Computed values

* monoclinic ordered NiGe₀.₂₅Si₀.₇₅ (space group Pm), +2.4% shear strain between [001] and [100]: PET-OMat-S (machine-learned potential) energy relative to the unstrained cell 2.674 meV/atom, shear stress 2.837 GPa
* monoclinic Cd₃GeIn₂O₈ (space group Cm), +0.75% biaxial strain in the (001) plane: SevenNet-0 (machine-learned potential) energy relative to the unstrained cell 0.658 meV/atom, mean in-plane stress, positive in tension 0.974 GPa
* orthorhombic CdPtSc₂Zn₂ (space group Amm2), +1.2% shear strain between [100] and [010]: PET-OMAD-S (machine-learned potential) energy relative to the unstrained cell 0.369 meV/atom, shear stress 0.574 GPa
* alpha-tungstia (space group P4/nmm), -1% biaxial strain in the (001) plane: DFT-PBE energy relative to the unstrained cell 3.666 meV/atom, mean in-plane stress, positive in tension -4.237 GPa
* GeSiN2O (space group P21), +1.5% biaxial strain in the (100) plane: PET-OMAD-S (machine-learned potential) energy relative to the unstrained cell 4.046 meV/atom, mean in-plane stress, positive in tension 3.281 GPa
* cubic FeHfO₆Sr₂ (space group Fm3̄m), +1.6% biaxial strain in the (001) plane: SevenNet-0 (machine-learned potential) energy relative to the unstrained cell 0.688 meV/atom, mean in-plane stress, positive in tension 1.777 GPa
* wurtzite indium monoantimonide, -0.5% biaxial strain in the (11-20) plane: DFT-PBE energy relative to the unstrained cell 0.380 meV/atom, mean in-plane stress, positive in tension -0.348 GPa
* rhombohedral Pb₄Se₄SnTe (space group R3m), -2.25% biaxial strain in the (0001) plane, other dimensions held: GFN1-xTB (tight binding) energy relative to the unstrained cell 17.59 meV/atom, mean in-plane stress, positive in tension -4.944 GPa